When BaSr3Mg2As4 in Cm is calculated with r2SCAN meta-GGA, the mean distance from the As site to its first shell of neighbours is 2.977 Å.